First-principles data

Ca4CdCuO6 (space group #12) by DFT (PBEsol) (remark: doubtful) → hole mass (harmonic mean over directions) 1.652 m_e
Li2ZnBr2Cl2 (space group #35) by DFT (r2SCAN) (remark: doubtful) → hole mass (harmonic mean over directions) 1.187 m_e